First-principles data

compound	symmetry	system	functional	remark	result
amorphous In<sub>2</sub>O<sub>3</sub> with an amorphous HfO<sub>2</sub> overlayer	-	In atom (bonded to 5 O at 2.07 to 2.43 Å; 2.5 Å from the defect's centre; 3.1 Å into the amorphous In2O3 from the interface) at an O vacancy (charge +2; 1.3 Å into the amorphous In2O3 from the interface) in a stack	PBEsol ΔSCF on HSE06 geometries	atoms' shifts narrowly missed their lab check; one small model of the interface; includes a wider rearrangement of the stack	change in the same atom's In 3d binding energy on introducing the defect 0.63 eV; initial-state term of ΔE<sub>B</sub>(In 3d) relative to the same atom in the defect-free model 0.65 eV; In 3d ΔBE, final-state part (with defect minus without, same atom) -0.02 eV
O-vacancy defect in a-In-Mg-Zn-O of metal composition In:Mg:Zn = 3:1:2 (atomic)	-	mean over sites, Fermi level at the conduction band minimum, against ½O2	r²SCAN	a learned potential made the glass; not checked against measurements	defect formation energy E^f[X^q] for q = +2 2.36 eV
hydroxylated HfO<sub>2</sub> (monoclinic) (-111), 2.3 terminal + 2.3 bridging OH/nm^2	-	reaction Cr(CO)6 → Cr(CO)5* + CO (neutral ligand's displacement), 1.31 nm² cell	transition-state theory on rev-vdW-DF2//r2SCAN+rVV10	not checked against measurements; a more strongly bound state lies off this path; the barrier may be largely the molecule's release from another site	log k (base 10, s⁻¹) referenced to the adsorbed state, T = 100 °C -6.7; log k (base 10, s⁻¹) referenced to the adsorbed state, T = 200 °C -2.3; log k (base 10, s⁻¹) referenced to the adsorbed state, T = 300 °C 0.6; log k (base 10, s⁻¹) referenced to the adsorbed state, T = 400 °C 2.6
gaseous GaCl(hfac)	-	name: chloro(hexafluoroacetylacetonato)gallium	ωB97M-V//ωB97X-D3(BJ)	not checked against measurements	AEA 3.23 eV
bare cubic TaN(100), distorted	-	F atom (bonded to Ta of the surface) of adsorbed atomic F, coverage 0.65 per nm²	r2SCAN ΔSCF on r2SCAN+rVV10 geometries	its lab check passed, but had no case like this; the thin slab distorts; the surface is metastable, as it has a lower form; the slab is probably too thin, so it may be 0.4 eV off	F 1s core-level binding energy (CLBE, Fermi-level reference, aligned to one measured peak) 684.34 eV
ordered In<sub>0.5</sub>Ga<sub>0.5</sub>As	-	In PKA, CuAu-ordered zinc blende structure, bonded to 4 As, 144-atom cell at 0 K, kicked about 3° off [-1-1-1], 67° from pointing at a bonded neighbour, on a line that passes 2.1 Å from the As atom 4.3 Å ahead, one trajectory after a recoil of 9.09 eV	r²SCAN	not checked against measurements; may be off, as a trajectory didn't conserve energy well	maximum potential energy along the trajectory relative to the perfect crystal 7.35 eV
an O vacancy with added H near the interface of monoclinic HfO2(001) on amorphous SiO2	-	0.8 Å into the monoclinic HfO2 from interface 2	HISS	one site in one model; the defect moves or rebonds away from this site; the passivant doesn't stay bonded at the defect; includes a wider rearrangement of the stack; not checked against measurements	binding energy of H relative to a free H atom (positive if bound), charge state +2 before and after binding 1.47 eV
tungsten (W)	Pm-3n	Cl bound to a monovacancy, the lowest of the inequivalent W sites, vacancies in equilibrium, under 1 bar each of HCl and H2, if no compound forms	RPBE on rescaled r2SCAN geometries	not checked against measurements	base-10 logarithm of the solid solubility of chlorine at 100 °C in atoms per matrix atom -80.4; base-10 logarithm of the solid solubility of chlorine at 400 °C in atoms per matrix atom -46.5; base-10 logarithm of the solid solubility of chlorine at 800 °C in atoms per matrix atom -30.7